Simulation summary

Q: What does PBEsol on HSE06 geometries give for the Ge–Ca complex (GeAl–CaAl) in AlN (charge +1, spin 1/2, about C1 symmetry, nucleus: N with 4 Al at 1.86 to 1.91 Å, 2.78 Å from the atom with the most spin)?
A: The isotropic hyperfine parameter A_iso of ¹⁴N is 2.19 MHz, the nitrogen-14 anisotropic hyperfine parameter (A∥ − a)/2 is 3.48 MHz, the CQ(¹⁴N) is -0.12 MHz and the spin-up minus spin-down electron count in the atom's Voronoi cell is 0.065 electrons.